DFT results

We ran r2SCAN ΔSCF on the (F_{O}–F_{O}) defect complex in wurtzite BeO (P6₃mc) (charge 0, atom: Be with 1 F at 1.53 Å, 2 O at 1.63 to 1.68 Å and 1 Be at 2.16 Å, 1.4 Å from the defect) (remark: such values missed their lab check, which had only other elements) and found that its core-level Be 1s binding-energy shift (relative to the perfect crystal) is -0.96 eV. When the complex formed by a beryllium atom occupying a silicon lattice site and a vanadium atom occupying a silicon lattice site in 4H-SiC (4H polytype, charge -1, on the Si site with 4 C at 1.88 to 1.89 Å and the Si site with 4 C at 1.89 to 1.90 Å, atom: Be with 4 C at 1.86 to 2.05 Å, part of the defect) is calculated with HSE06 ΔSCF on r2SCAN geometries (remark: such values missed their lab check, which had only other elements), the core-level Be 1s binding-energy shift (relative to Be on Si's site at charge -2) is 0.79 eV.